With LAK on r²SCAN geometries, we obtain for a Zn atom (bonded to 4 O; 3.74 Å from the defect) at an O vacancy holding one H (charge -1; as H on metal; the missing O was bonded to 1 Ga and 2 Zn; nearest metals Zn at 1.9 Å, Ga at 2.0 Å, Zn at 2.1 Å, Ga at 2.6 Å and Zn at 2.9 Å) in amorphous InGaZnO4 (remark: such values missed their lab check; a learned potential made the glass; metals trap two of the electrons, and in HSE06 such forms are almost never as stable as charge +1; includes a lasting rearrangement of the glass) an electric quadrupole interaction constant C_Q(⁶⁷Zn) of 23.3 MHz.